Formula  Symmetry  Theory  Result
RbBH₈O₇  P1̄  MACE-MPA-0+D3(BJ) (machine-learned potential)  shear modulus (Hill average) 8.91 GPa; Young's modulus (Hill average) 23.41 GPa; Poisson's ratio (Hill average) 0.314
Ga₆P₄AsSb  Cm  SevenNet-0 (machine-learned potential)  shear modulus (Hill average) 27.78 GPa; Young's modulus (Hill average) 73.17 GPa; Poisson's ratio (Hill average) 0.317; Vickers hardness (empirical estimate) 4.195 GPa; longitudinal speed of sound in a polycrystal 4.767 km/s; transverse speed of sound in a polycrystal 2.468 km/s
AlGa₃Sb₃As  Cm  MACE-MPA-0 (machine-learned potential)  shear modulus (Hill average) 26.41 GPa; Young's modulus (Hill average) 67.53 GPa; Poisson's ratio (Hill average) 0.279; Vickers hardness (empirical estimate) 3.987 GPa; longitudinal speed of sound in a polycrystal 4.159 km/s; transverse speed of sound in a polycrystal 2.304 km/s
HfZrGe₂O₈  P2  MACE-MPA-0 (machine-learned potential)  shear modulus (Hill average) 69.04 GPa; Young's modulus (Hill average) 183.1 GPa; Poisson's ratio (Hill average) 0.326; longitudinal speed of sound in a polycrystal 6.268 km/s; transverse speed of sound in a polycrystal 3.188 km/s; elastic Debye temperature 477.4 K